DFT results

formula & space group & case & method & remark & work function [eV] \\
\hline
YbPdZn & - & (001) thin film, around 8 angstroms thick, outermost ytterbium swapped out for cerium & LDA+SOC & - & 2.98 \\
Y2Au2Bi & P4/mbm, tetragonal & (100) surface, 3.9 Å thick & PBEsol & - & 4.20 \\
Ni5AlSe2 & - & neutral Se-on-Ni antisite (10-fold site) in a sheet, 32-atom cell & PBEsol & doubtful & 4.64 \\
Cd2SeTe & P4/nmm & (100) surface, 6.2 Å film & r2SCAN & - & 4.91 \\